Computed values

According to r2SCAN+SOC, hole transport in rhombohedral ordered Hg0.2Cd0.8S (R3m) (remark: The undoped crystal's own electrons and holes change the coefficient by 10 μV/K or more up to 10¹⁸ per cm³ at 900 K, and the second set's often at heavier doping and lower temperature too. Those values hang on the gap, and on giving electrons and holes the same relaxation time. r2SCAN usually makes a gap too narrow. HSE06 gives these bands a gap of 1.54 eV) has a Seebeck coefficient at 600 K (doping 1e+18 per cm³) of 624 μV/K, a Seebeck coefficient at 600 K (doping 1e+19 per cm³) of 426 μV/K, a Seebeck coefficient at 600 K (doping 1e+20 per cm³) of 230 μV/K and a Seebeck coefficient at 600 K (doping 1e+21 per cm³) of 76 μV/K.